ZrSn2Se6 (#164)
functional: LDA
remark: doubtful: it includes the strain energy of another functional's geometry
formation energy: -0.67 eV per atom

Re3Sn (Pm-3n)
functional: HSE06
formation energy: 0.69 eV per atom

HfZrO (#156)
functional: r2SCAN
formation energy: -1.89 eV per atom

Hg3Sb2Cl2 (#2)
functional: rVV10
formation energy: -0.31 eV per atom

Ga3AlP3As (#160)
functional: PBEsol
formation energy: -0.41 eV per atom

KAuSe (Pnma)
functional: WC
remark: doubtful: it includes the strain energy of another functional's geometry
formation energy: -0.67 eV per atom

Mg2Zn3S4Se (I-4m2)
functional: PBEsol
formation energy: -1.01 eV per atom

HfPt2Ag (#139)
functional: PET-OMat-S (machine-learned potential)
formation energy: -0.79 eV per atom

TlNaAg2Se2 (#164)
functional: r2SCAN
formation energy: -0.51 eV per atom

PdGeS3 (#12)
functional: LDA
remark: doubtful: it includes the strain energy of another functional's geometry
formation energy: -0.44 eV per atom

V5Al (#123)
functional: r2SCAN
formation energy: -0.12 eV per atom

LiTaOsGe (#216)
functional: MS2
formation energy: -0.34 eV per atom

KAuCl2 (#166)
functional: PBEsol
formation energy: -1.07 eV per atom

Zr6GaZn (P-6m2)
functional: LDA
remark: doubtful: it includes the strain energy of another functional's geometry
formation energy: -0.22 eV per atom

K2NaLiCu4Se4 (#12)
functional: rMS-RPBEl
remark: doubtful: it includes the strain energy of another functional's geometry
formation energy: -0.58 eV per atom

RuSn4P4 (#1)
functional: r2SCAN
formation energy: -0.19 eV per atom

BaHfSb2 (R-3m)
functional: LDA
formation energy: -0.77 eV per atom

AuIn3As2Te2 (#115)
functional: optB86b-vdW
remark: doubtful: it includes the strain energy of another functional's geometry
formation energy: -0.15 eV per atom

Hg3GeSe4 (#5)
functional: HSE06+D3(BJ)
formation energy: -0.19 eV per atom

NaLi3H4Se4 (#5)
functional: PET-MAD-S 1.6+D3(BJ) (machine-learned potential)
formation energy: -0.71 eV per atom

CdZn3Te4 (Pm)
functional: MACE-MPA-0 (machine-learned potential)
formation energy: -0.49 eV per atom

LaYAg2 (#225)
functional: PBEsol
formation energy: -0.27 eV per atom

In2Ga5AlAs8 (#156)
functional: PET-MAD-S 1.6 (machine-learned potential)
formation energy: -0.42 eV per atom

K2CaHfS4 (#10)
functional: r2SCAN+D3(BJ)-ATM
formation energy: -1.99 eV per atom